We ran transition-state theory on ωB97M-V//r²SCAN+rVV10 on the reaction Ru(cymene)(chd·H)* + H2 → RuH(cymene)* + chd·H2 on a-HfO₂:OH (6.7 per nm²) with O-Ru(cymene)(chd·H)* from the O-H* + Ru(cymene)(chd) step (1.19 nm² slab cell, gas phase at 10 Pa) (remark: not checked against measurements; a lower path may exist; an unconfirmed saddle; one patch of a glass that a learned potential made; with estimated vibrations) and found that its Arrhenius activation energy of the reaction from the adsorbed state at 250 °C is 1.47 eV, its log10 of the surface reaction rate constant relative to the adsorbed state, k in s⁻¹, T = 250 °C is -1.6 and its log10 of the reactive uptake coefficient at 250 °C is -15.3. When GaCl3 adsorbed on a full inhibitor layer of (dimethylamino)trimethylsilane (bound by SiMe3(NMe2) + H* → SiC3H9* + C2H7N; 2.8 per nm²), less one molecule per cell, on amorphous SiO₂ with 4.1 OH/nm² (lateral cell area: 1.45 nm²) is calculated with r²SCAN+rVV10 (remark: not checked against measurements; one patch of a glass that a learned potential made; the slab has a lower form), the molecular adsorption energy (negative if bound) is -1.09 eV. When the reaction CoCp2 → C10H9Co* + H* (by C-H scission; CoCp2 = bis(cyclopentadienyl)cobalt) at a full inhibitor layer of bis(dimethylamino)dimethylsilane (bound by SiMe2(NMe2)2 → SiC6H17N2* + ½ H2; 1.9 per nm²) on bare Ru(0001) slab (lateral cell area: 1.57 nm²) is calculated with r²SCAN+rVV10 (remark: the inhibitors move aside, over an unknown barrier), the reacting C–H bond distance at the saddle point is 1.54 Å, the reacting H–Ru bond distance at the saddle point is 1.62 Å and the reacting C–Ru bond distance at the saddle point is 2.06 Å. We ran transition-state theory on optB88-vdW//r²SCAN+rVV10 on the reaction Hf(NMe2)4 → C8H23HfN4* + H* (by C-H scission; Hf(NMe2)4 = tetrakis(dimethylamido)hafnium) at a full inhibitor layer of 1-hexene (bound by BuCHCH2 → C6H11* + ½ H2; 3.4 per nm²), less one molecule per cell, on bare W(110) slab (1.48 nm² slab cell, gas phase at 10 Pa) (remark: not checked against measurements; assumes that the H is carried off; with estimated vibrations) and found that its log10(net TOF / s⁻¹) at 150 °C, without competing reactions is -4.5, its log10(net TOF / s⁻¹) at 250 °C, without competing reactions is -4.9 and its log10(net TOF / s⁻¹) at 350 °C, without competing reactions is -5.2.